Computed values

formula & case & method & remark & result \\
\hline
CH2CH on Mo(321) & - & rev-vdW-DF2 & this method missed its lab check; some starts fell apart, so it may be short-lived & E_f (vs. CH4(g), H2(g)) 0.82 eV \\
Mo(NH)F4 adsorbed on Mo/N-terminated β-Mo2N(001) & - & optB88-vdW//rev-vdW-DF2 & the same calculation in rev-vdW-DF2 missed its lab check & formation energy (reference phases: Mo(s), HF(g), NH3(g), H2(g)) -6.18 eV \\
chlorine incorporated in place of oxygen in an amorphous In-Ga-O network (In-to-Ga ratio of 1 to 2) & at an O site originally bonded to Ga at 1.86 Å, Ga at 1.87 Å, Ga at 2.06 Å, Fermi level at the conduction band minimum, against ½Cl2 and ½O2 & HISS & a learned potential made the glass; not checked against measurements; one site in one model; includes a lasting rearrangement of the glass & energy required to form the defect in charge state +1 1.87 eV; energy required to form the defect in charge state -1 3.11 eV \\
nitrogen vacancy near the Si4O5N2/Si(001) interface & 0.1 Å into the amorphous Si4O5N2 from interface 2, at a site bonded to 3 Si, Fermi level at the VBM of Si, against N2 molecules & HISS & one site in one model; the defect moves or rebonds away from this site; not checked against measurements & formation energy of the +1 charge state 2.24 eV; formation energy of the 0 charge state 3.59 eV \\